Computed values

AsGa [F-43m], As replacing Ga at a full screw dislocation, Burgers vector 1/2⟨110⟩, line along ⟨110⟩, core structure: glide set, reconstructed with a double period, one defect per 16.0 Å of line | r2SCAN meta-GGA | As nearest-neighbour distance at the dislocation core (q = 0) 2.45 angstrom | Löwdin Q(As), core site, charge state 0 0.17 e | core-centre distance of the minimum-energy site, charge 0 1.2 angstrom | excess Voronoi cell volume in the defect-free core at its preferred segregation site (charge state 0) 5.3 %
InP [F-43m], As_In at the P core of the 30° Shockley partial dislocation, Burgers vector 1/6⟨112⟩, line along ⟨110⟩, glide plane (111), core structure: glide set, with its core atoms paired along the line, one defect per 16.7 Å of line | r2SCAN meta-GGA | As nearest-neighbour distance at the dislocation core (q = 0) 2.45 angstrom | Löwdin Q(As), core site, charge state 0 0.26 e | core-centre distance of the minimum-energy site, charge 0 1.8 angstrom | excess Voronoi cell volume in the defect-free core at its preferred segregation site (charge state 0) 9.8 %
Ti [P6_3/mmc], substitutional As on the Ti site at the maximum of the generalized stacking fault energy (GSFE) curve for 1/3[-12-10] slip on the (10-10) plane | r2SCAN meta-GGA (remark: this method probably overstates the magnetism) | nearest-neighbour distance of As at the site closest to the fault plane 2.693 angstrom | nearest-neighbor distance of As far from the fault 2.814 angstrom